Simulation summary

compound & theory & formation energy per atom [eV/atom] \\
\hline
cubic SnHfO$_3$ & GGA-PBEsol & -2.50 \\